According to r²SCAN+rVV10, the reaction Hf(OiPr)* + F* + iPrOH(g) → Hf(OiPr)2* + HF(g) at a top Hf atom (originally bonded to 6 F; already out on the surface, 6.3 Å from its lattice site) on fluorinated m-HfO2(-111), F areal density 18.3 × 10¹⁴ cm⁻² (rebuilt surface, 1.31 nm² simulation cell) (remark: not checked against measurements; a state may be metastable; includes a rearrangement of the surface; the surface has many rebuilt forms, and lower ones may exist; the surface is metastable, as it has a lower form) has a ligand uptake energy (negative = exothermic) of -0.22 eV. At the HSE06-D3(BJ)//r²SCAN+rVV10 level, the reaction Al(acac)* + F* + Hacac(g) → Al(acac)2* + HF(g) at a top Al atom (originally bonded to 3 F and 3 O) on (0001) surface of fluorinated α-Al2O3, 10.2 F atoms/nm² (rebuilt surface, 1.37 nm² simulation cell) (remark: not checked against measurements; crowded by its periodic images; the surface has many rebuilt forms, and lower ones may exist) shows a ligand uptake energy (negative = exothermic) of -0.54 eV. At the ωB97M-V//r²SCAN+rVV10 level, the reaction Al(py)* + pyridine(g) → Al(py)2* (py = pyridine) at a top Al atom (originally bonded to 6 F) on α-AlF3(01-12) at its sixfold site (1.92 nm² cell) (remark: not checked against measurements; a state may be metastable) shows a ligand uptake energy (negative = exothermic) of -0.37 eV. According to HSE06-D3(BJ)//r²SCAN+rVV10, the reaction ZrH3* + F* + H2(g) → ZrH4* + HF(g) at a top Zr atom (originally bonded to 6 F) on amorphous ZrF4 (1.39 nm² cell) (remark: not checked against measurements; one site of one small amorphous model) has a ligand uptake energy (negative = exothermic) of 1.93 eV.